DFT results

We ran GGA-PBEsol on orthorhombic LaMn₂Ge₂N (Cmmm, No. 65) ((001) biaxial strain, ε = -1%) and found that its maximum first-shell bond length around lanthanum is 3.410 Å and its ε_⊥ (normal to the (001) plane) is 0.714 %.
We ran r²SCAN on orthorhombic lanthanum yttrium oxide (at 3 GPa) and found that its maximum first-shell bond length around lanthanum is 2.779 Å and its ΔV/V_0 is -1.982 %.
When NaLa2TaO6 (P21/c) (+1% uniaxial strain along [100]) is calculated with r²SCAN, the maximum first-shell bond length around lanthanum is 2.833 Å and the mean transverse strain ε_trans is -0.321 %.